Compound  System  Functional  Net moment [μB/atom]
NiClBr  two-dimensional (2D) nanosheet  MS2  0.67